First-principles data

Crystal, System, Method, Remark, (0/-1) charge transition level above the VBM of Si0.5Ge0.5 [eV]
a regular Si-Si bond with added H near the interface of SiO2 on relaxed Si0.5Ge0.5(001), 0.7 Å into the Si0.5Ge0.5 from interface 2, TASK, one site in one model; a metastable level in HSE06; the passivant doesn't stay bonded at the defect; the same calculation in HSE06 missed its lab check, 0.44